Calculated properties

Q: What does r2SCAN meta-GGA give for Ge9C (R3m) (+1.6% uniaxial strain along [0001])?
A: The average transverse strain is -0.248 %.

Task: estimate the r2SCAN meta-GGA result for AlRhF6 (R-3, #148) ([1-100] axis strained uniaxially by -1.5%).
Answer: average transverse strain 0.249 %

Q: What does r2SCAN meta-GGA give for delafossite PdCoO2 (R-3m, #166) ([0001] axis strained uniaxially by +1.5%)?
A: The average transverse strain is -0.411 %.

Q: What does HSE06 hybrid DFT give for Mg2STe (P3m1) (-2% uniaxial strain along [0001])?
A: The average transverse strain is 0.625 %.